Formula & Space group & Case & Functional & Remark & Calculated bandgap [eV] & observed \\
\hline
MgCdO2 & Pmmn & (010) face, 9.0 Å thick film & HSEsol & - & 2.69 & - \\
Pb3CdSeTe3 & Amm2 & (010) face, 17.6 Å thick film & DFT-PBEsol & - & 0.48 & - \\
TiMoReS6 & Cm & ultrathin sheet, 2L & HSEsol & - & 0.00 & - \\
ScAl2 & P6/mmm & - & DFT (LDA) & - & 0.00 & ScAl2 (C15 (Cu2Mg type), Fd-3m): band gap 0 eV (a metal, no gap) \\
K5LiSbAs & R3m & - & HSE03 & - & 0.86 & - \\
BaPtSi3 & I4mm & (100) face, 4.4 Å thick film & DFT-HSE06 & - & 0.00 & bulk BaPtSi3 (BaNiSn3 type, I4mm): band gap 0 eV (a metal, no gap) \\
Ba2Hf3O8 & C2/m & (110) face, 11.4 Å thick film & DFT-HSE06 & - & 4.81 & - \\
KYSiSe2S2 & P21 & - & DFT-HSE06 & - & 3.48 & - \\
ScAg2Zn & Cmcm & (010) face, 10.2 Å thick film & SG4 & - & 0.00 & - \\
Mo2AsS2 & P21/m & (010) face, 7.9 Å thick film & DFT-r2SCAN & - & 0.00 & - \\
Pt3CuAl2 & P4/mmm & - & TASK & - & 0.00 & - \\
KMgAsO4 & C2 & - & DD-RSH-CAM & - & 8.98 & - \\
AgBS2 & I-42d & - & DFT-HSE06 & - & 3.04 & - \\
NiGe & P4/nmm & (001) surface, 19.2 Å film & HSEsol+SOC & - & 0.00 & - \\
InSbTe2 & R-3m & - & HISS & - & 0.00 & - \\
PbSn5SeS5 & P1 & - & DFT-r2SCAN & doubtful: it relaxed to a cell whose proportions differ from the given one's by over 8% & 0.72 & - \\
Li4OBrCl & Cmcm & - & CAM-B3LYP & - & 9.54 & - \\
Ta2Ni3Al & P63/mmc & (10-10) face, 8.4 Å thick film & DFT (LDA) & - & 0.00 & - \\
Ca2LaYAg2Te6 & C2/m & - & DFT-HSE06 & - & 1.53 & - \\
KSrBr3 & Cmcm & (110) face, 12.6 Å thick film & HISS+SOC & - & 5.44 & - \\
magnesium hafnate & R-3 & - & evGW0@r2SCAN & - & 7.61 & - \\
Rb2ReCl6 & Fm-3m & (111) face, 5.7 Å thick film & DFT-PBEsol & not the ground state & 1.06 & - \\
CaAu2GaAl & - & (100)-oriented slab, approximately 8 Å thick & DFT-HSE06 & - & 0.00 & - \\
Al5P2AsSb2 & R3m & (11-20) surface, 6.1 Å film & DFT-r2SCAN & - & 0.33 & - \\